Simulation summary

Ba6Mo2N6O (space group R-3) | DFT-PBEsol | mean electron effective mass 1.31 electron masses